First-principles data

Q: What does r²SCAN+rVV10 give for the reaction C2H5O* + H2O → EtOH + OH* at a full inhibitor layer of ethanol (bound by EtOH + OH* → C2H5O* + H2O; 5.7 per nm²) on wz-CoO(0001) with 5.7 bridging OH nm⁻², as a model of the native oxide on cobalt (1.40 nm² of surface per supercell) (remark: the reference surface relaxed to a lower form)?
A: The r(O–Co) for the bond formed, product structure is 2.00 Å.